Computed values

Within MACE-MPA-0 (machine-learned potential), BaIr2As2 (I4/mmm) is found to have a bulk modulus of 82 GPa.
Within DFT-LDA, tetragonal LaRh₂SbAs (100) (#129) (8.8-Å-thick slab) (remark: doubtful: it includes the strain energy of another functional's geometry) is found to have a surface energy of 1.32 J/m².
Within r²SCAN+D3(BJ)+SOC, a zinc atom occupying a gallium lattice site (Zn(Ga)) in tetragonal HgGa₂Po₄ (#121) (1 in every 10 substituted) (remark: doubtful: it includes the strain energy of another functional's geometry) is found to have a substitution energy of -0.07 eV.
Within DFT (PBEsol), a neutral niobium-site vacancy (V(Nb)) in tetragonal Ta₂NbAl₉ (#139) (48-atom simulation cell, with respect to the elemental phases) is found to have a formation energy of 2.60 eV.